Simulation summary

Calculations on Pt2ZrIn (P63/mmc) with DFT (r2SCAN) yield a Pt 5d electron count per atom (filled states) of 8.9, a Pt 5d-band center vs. EF (occupied states) of -3.59 eV, a Zr 4d electron count per atom (filled states) of 2.8, a Zr 4d-band center vs. EF (occupied states) of -2.66 eV, an In 5s electron count per atom (filled states) of 1.2 and an In 5s-band center vs. EF (occupied states) of -6.52 eV. With DFT (r2SCAN), we obtain for BeAl2S4 (I-42m) a mean atomic volume of 19 Å³ per atom. Calculations on Ca2RuH6 (Fm-3m) with DFT (r2SCAN) yield an average Bader volume of Ca of 13.0 Å^3, an average Bader volume of Ru of 17.1 Å^3 and an average Bader volume of H of 8.3 Å^3. With r2SCAN+rVV10, we obtain for C15H10Br4N2 (P-1) an electron effective mass for density of states calculations of 11 m0, an effective DOS Nc (T = 300 K) of 8.9e+20 per cm³, an energy offset of the second conduction band from the first of 0.00 eV, a hole mass of 3.7 m0, a valence-band density-of-states effective mass of 5.0 m0 and a valence-band effective DOS at 300 K of 2.8e+20 per cm³. Calculations on NbBS (R-3m) with r2SCAN+rVV10 yield an ε1 at 633 nm of 14 and an imaginary part of the dielectric function at 633 nm of 9.2. With DFT (r2SCAN), we obtain for 121Sb Mössbauer spectroscopy of Pt4Cu3Sb (I4/mmm) a Sb Mössbauer shift δ (w.r.t. InSb) of 2.49 mm/s, a Sb quadrupole interaction eQV_zz of 2.46 mm/s, an antimony electric field gradient (Vzz) of -5.60 ×10²¹ V/m² and an asymmetry parameter of the electric field gradient at Sb of 0.00. Calculations on NaZnHP2O7 (P-1) with r2SCAN shifted to the HSE06 gap yield a principal refractive index at 589 nm (41° from b) of 1.61, a principal refractive index at 589 nm (axis inclined 10° to c) of 1.61 and a real part of the refractive index at 589 nm with the electric field 44° off the a axis of 1.65. Calculations on Mg14ZnCrO16 (Pmmm) with r2SCAN+U yield an absolute difference between majority- and minority-spin VBM energies of 3.32 eV and a CBM offset between the two spin channels of 0.53 eV.